crystal & space group & case & theory & remark & result \\
\hline
quartz (silica) & P3$_2$21 & Ge–C defect pair (Ge$_{Si}$–C$_{O}$), charge -2, C1 symmetry, atom: the defect's C, with 2 Si and 1 Ge as neighbours & r²SCAN & - & on-site force constant (stiffest axis, with all other atoms held) 45.0 eV/Å²; on-site force constant (middle axis, with all other atoms held) 38.1 eV/Å²; on-site force constant (softest axis, with all other atoms held) 6.05 eV/Å² \\
melt-quenched amorphous InGaZnO$_4$ (quench rate 270 K/ps) & - & In atom (bonded to 6 O; to 5 O without the defect; 3.02 Å from the defect) at interstitial H (charge -1; as a hydroxyl; nearest metals Zn at 2.5 Å, In at 2.7 Å, Ga at 2.9 Å, In at 3.0 Å and In at 3.0 Å) & r²SCAN & such values missed their lab check, which had only other elements; a learned potential made the glass; it may ionize in a larger cell; metals trap two of the electrons, and in HSE06 such forms are almost never as stable as charge +1; the sign means little, as η is near 1 & quadrupole coupling C_Q of ¹¹⁵In 243 MHz; field-gradient asymmetry η 0.94 \\
Lu,Nb-codoped polar orthorhombic ZrO$_2$ (Pca2₁) with 12.5% Lu and 12.5% Nb on the cation sites & - & cell relaxed to zero stress, single Zr$_{24}$Lu$_4$Nb$_4$O$_{64}$ SQS, all units switched together through Pbcm, oxygen penetrating the cation planes & r²SCAN & the same calculation in r2SCAN+rVV10 missed its lab check; real films switch at far lower fields & intrinsic coercive field from the path's steepest slope (forward) 14.7 MV/cm; intrinsic coercive field from the path's steepest slope (backward) 14.9 MV/cm \\
Ti-doped Σ9 (221)[1$\bar{1}$0] symmetric tilt grain boundary of fcc Cu & - & solute coverage of one atom per 0.77 nm² & RPBE & the same calculation in r2SCAN missed its lab check & segregation energy from a substitutional site in bulk Cu (negative if bound) (most stable site) -0.16 eV \\
cleavage of the InCl$_2$–Cl bond in gas-phase InCl$_3$ & - & - & B2GP-PLYP-D3(BJ)//ωB97X-D3(BJ) & not checked against measurements & bond dissociation energy at 0 K 3.59 eV \\
isolated system of one neutral ruthenium atom and one neutral thallium atom & - & lowest electronic state found, relative to the separated-atom limit & scalar-relativistic PBE0 & not checked against measurements; lacks spin-orbit coupling, which matters here & interaction energy (1.8 Å apart) 8.763 eV; interaction energy (2 Å apart) 2.372 eV; interaction energy (2.2 Å apart) -0.232 eV; interaction energy (2.4 Å apart) -1.144 eV \\
otherwise clean Si(001)-2×1 with one Ga atom as the first atom's dimer partner & - & reaction H* + H* → H2(g) (recombinative desorption) at neighbouring atoms of two dimers in one row (Si-H and Si-H), surface cell area 2.36 nm² & RPBE//r²SCAN+rVV10 & not checked against measurements; a bare dimer is flat rather than buckled in some state & reaction energy (to the separated products) 1.68 eV; reaction energy (to the adsorbed products, before desorption) 1.93 eV \\
a-InZnO (In:Zn = 5:1) & - & In atom (bonded to 5 O; to 4 O without the defect; 3.18 Å from the defect) at interstitial H (charge -1; as H on metal; nearest metals In at 1.9 Å, In at 2.3 Å, Zn at 2.6 Å, Zn at 2.9 Å and In at 3.2 Å) & r²SCAN & such values missed their lab check, which had only other elements; a learned potential made the glass; usually not the lowest form at this charge & quadrupole coupling C_Q of ¹¹⁵In 119 MHz; field-gradient asymmetry η 0.78 \\
cubic Bi$_3$Sr & Pm$\bar{3}$m & - & r²SCAN + Boltzmann transport with electron-phonon scattering & this method missed its lab check; without dispersion, so weakly bound layers or chains may lie too far apart & phonon-limited resistivity at 295 K 39.7 μΩ cm; electron mean free path at 295 K, as ρλ over the phonon-limited resistivity 3.27 nm \\
MoO$_2$Br$_2$ + SiH$_4$ → MoH(O)(SiH$_3$O)Br$_2$ (addition, gas phase) & - & - & transition-state theory with Eckart tunneling on PW6B95-D3(BJ)//ωB97X-D3(BJ) & not checked against measurements; may be far slower at low pressure & log10 of the rate constant in cm³ molecule⁻¹ s⁻¹ (100 °C, high-pressure limit) -24.6; log10 of the rate constant in cm³ molecule⁻¹ s⁻¹ (200 °C, high-pressure limit) -22.2; log10 of the rate constant in cm³ molecule⁻¹ s⁻¹ (300 °C, high-pressure limit) -20.6; log10 of the rate constant in cm³ molecule⁻¹ s⁻¹ (400 °C, high-pressure limit) -19.5 \\
Cl-passivated Si(100)-2×1 with each dimer atom bonded to one Cl & - & reaction PH3 → PH2* + H* (opening one of the surface's Si-Si bonds), 1.18 nm² surface unit cell & rev-vdW-DF2//r²SCAN+rVV10 & not checked against measurements & reaction energy (from the separated reactants to the adsorbed products) 0.43 eV \\
cubic rhodium & Fm$\bar{3}$m & Sc on Rh's site at the coherent twin boundary on (111) & r²SCAN & this method missed its lab check & change in the fault energy per 1% of sites (estimated for a dilute random solution) -8.4 mJ/m² \\